Within rev-vdW-DF2//r2SCAN+rVV10, the reaction HBr(g) → HBr(surface, split or whole) on HBr/GaN(101̄0) (2.0 molecules nm⁻² adsorbed on the clean surface) (0.99 nm² cell) (remark: not checked against measurements) is found to have a mean energy of reaction for building up this coverage from zero of -3.19 eV and a mean ΔE_rxn from 1.0 nm⁻² up to this coverage of -3.37 eV.